DFT results

Calculations on the band of the antisymmetric C-H stretch of CH3 bonded to Si (4 modes per cell) at the reacting site after the step O-H* + O-SiMe2(NMe2)* → (O)2SiMe2* + HNMe2 (earlier: SiMe2(NMe2)2 binds at O-H and loses NMe2 as HNMe2) on a-SiO2 surface at a coverage of 4.1 OH/nm² (lateral cell size 1.5 nm²) with rev-vdW-DF2 (remark: such values missed their lab check in r2SCAN+rVV10; one small patch, and a learned potential made the glass; the product may have lower forms) yield an ω_harm (intensity-weighted mean) of 3029 1/cm.